DFT results

We ran DFT-HSE06 on hcp Sn (remark: doubtful) and found that its average vF is 14.70 10⁵ m/s. We ran DFT-r2SCAN on InSn in No. 123 (remark: doubtful) and found that its average vF is 11.83 10⁵ m/s. When TaVMoRu in No. 216 is calculated with SCAN (remark: doubtful), the average vF is 3.406 10⁵ m/s. When IrNi3 in Pm-3m is calculated with DFT-HSE06 (remark: doubtful), the average vF is 3.861 10⁵ m/s. When Sr2NiCu in No. 160 is calculated with DFT (LDA) (remark: doubtful), the average vF is 3.706 10⁵ m/s. When Zn3Si in No. 65 (lattice fixed to that of Cu3Si) is calculated with DFT-HSE06 (remark: doubtful), the average vF is 14.33 10⁵ m/s. We ran r2SCAN+SOC on MgWRh2 in No. 123 ((100) in-plane biaxial strain of +4.5%) (remark: doubtful) and found that its average vF is 4.729 10⁵ m/s and its E_strained − E_unstrained is 54.88 meV per atom. When AuRh in No. 187 (lattice fixed to that of IrRh) is calculated with DFT-r2SCAN (remark: doubtful), the average vF is 3.631 10⁵ m/s.